Simulation summary

When the reaction O-Ga(NMe2)2* + H → O-Ga(NMe2)(NMeCH2)* + H2 (hydrogen abstraction by a radical; following O-H* + Ga(NMe2)3 → O-Ga(NMe2)2* + HNMe2; the grafted Ga is bonded to one O and one OH of the surface) on low-cristobalite SiO2(101) with 4.9 single silanol groups per square nanometre (1.63 nm² cell) is calculated with rev-vdW-DF2//r2SCAN+rVV10 (remark: not checked against measurements), the activation barrier relative to the adsorbed state is -0.03 eV, the ΔE_TS with reactants at infinite separation as reference is -0.13 eV and the activation energy of the reverse reaction starting from the adsorbed products is 0.52 eV.
We ran HSE06-D3(BJ)//r2SCAN+rVV10 on the etch step (*Ge)2(*GeH)GeF + HCl(g) → (*Ge)2GeClF + *GeH2 (HCl breaking the Ge-Ge dimer bond) on (2×1)-reconstructed Ge(100) surface with each dimer atom capped by a single H (1.28 nm² cell) (remark: r2SCAN+rVV10 missed its lab check on barriers) and found that its activation barrier relative to the adsorbed reactants is 1.59 eV.